Q: What does r2SCAN+rVV10 give for the PtIn₂(110)/cubic ZnS(110) interface (remark: this method failed a lab check: work of separation)?
A: The ideal work of separation (W_sep) is 0.716 J/m^2.

Q: What does r2SCAN+rVV10 give for P42/mnm MgF2(110) on F-43m BeSe(110)?
A: The ideal work of separation (W_sep) is 0.891 J/m^2, the shortest nearest-neighbor distance across the interface is 1.50 Å and the interfacial dipole is -0.407 eV.

Q: What does r2SCAN+rVV10 with HSE06 band edges give for Ag(001) on LiTaO3(10−10) (lithium niobate structure)?
A: The φBn is 1.49 eV.

Q: What does r2SCAN+rVV10 with HSE06 band edges give for Pnma CaTiO3(010) on Fm-3m CaO(100)?
A: The VBM of CaTiO₃ relative to CaO is -0.144 eV and the CBM of CaTiO₃ relative to CaO is -1.53 eV.

Task: estimate the r2SCAN+rVV10 result for the MgCl₂(0001)/KHgF₃(110) interface.
Answer: ideal work of separation (W_sep) 0.191 J/m^2, shortest nearest-neighbor distance across the interface 2.90 Å and interfacial dipole -0.236 eV

Task: estimate the r2SCAN+rVV10 with HSE06 band edges result for Pnma YScO3(001) on Pbam PbZrO3(100).
Answer: VBM of YScO₃ relative to PbZrO₃ -1.41 eV and CBM of YScO₃ relative to PbZrO₃ 1.36 eV

Q: What does r2SCAN+rVV10 give for R-3m PtCoO2(0001) on P63/mmc Cd(0001), fit 2?
A: The ideal work of separation (W_sep) is 3.73 J/m^2, the shortest nearest-neighbor distance across the interface is 2.59 Å and the work function difference (PtCoO₂ minus Cd) is 1.32 eV.

Q: What does r2SCAN meta-GGA give for Ti₂C [Fd3̄m, no. 227]?
A: The volume is 13.3 Å3/atom.

Task: estimate the r2SCAN+rVV10 with HSE06 band edges result for P6422 TaSi2(0001) on P63/mmc BN(0001) (remark: this method failed a lab check: a barrier's change between two metals on one substrate).
Answer: φBn 2.53 eV and φBp 2.98 eV

Task: estimate the r2SCAN+rVV10 with HSE06 band edges result for SnS(100) contacted by monoclinic MoO₂(101̄) (remark: this method failed a lab check: a barrier's change between two metals on one substrate).
Answer: φBn 1.22 eV and φBp 0.0124 eV

Q: What does r2SCAN+rVV10 with HSE06 band edges give for Fm-3m MgO(100) on P213 ZrOS(100)?
A: The VBM of MgO relative to ZrOS is -1.27 eV and the CBM of MgO relative to ZrOS is 1.94 eV.

Q: What does r2SCAN meta-GGA give for HfCa₂GeO₆ [P2₁/c, no. 14]?
A: The volume is 11.5 Å3/atom.